Calculations on an O atom (bonded to 2 In and 1 Ga; 2.72 Å from the defect) at an O vacancy holding one H (charge -1; as H on metal; the missing O was bonded to 2 Ga and 1 Zn; nearest metals Ga at 1.7 Å, Ga at 1.9 Å, Zn at 2.4 Å, Ga at 2.6 Å and Ga at 3.7 Å) in amorphous In-Ga-Zn-O (In:Ga:Zn = 2:1:1) with HSE06 on r2SCAN geometries (remark: such values missed their lab check; a learned potential made the glass; the structure isn't a minimum in HSE06; metals trap two of the electrons, and in HSE06 such forms are almost never as stable as charge +1) yield a quadrupole coupling C_Q of ¹⁷O of 5.22 MHz.